First-principles data

1. Sc2Pd6H [P4/mmm, no. 123]: r2SCAN meta-GGA cell volume per atom 14.2 Å³/atom
2. Ba4TlSn3 [Pmm2, no. 25]: r2SCAN meta-GGA cell volume per atom 40.5 Å³/atom
3. TiGePo [P4/nmm, no. 129]: rev-vdW-DF2 cell volume per atom 22.4 Å³/atom
4. BaSn2SeI4 [I4/mcm, no. 140]: r2SCAN+rVV10 cell volume per atom 35.0 Å³/atom
5. Ra2H3Br [P-3m1, no. 164]: r2SCAN meta-GGA cell volume per atom 24.1 Å³/atom
6. BaZn4 [I4/mmm, no. 139]: r2SCAN meta-GGA cell volume per atom 21.8 Å³/atom
7. ScNi4Be8 [I4/mmm, no. 139]: r2SCAN meta-GGA cell volume per atom 9.7 Å³/atom
8. BaPbHf2O6 [Fm-3m, no. 225]: HSE06 hybrid DFT cell volume per atom 14.3 Å³/atom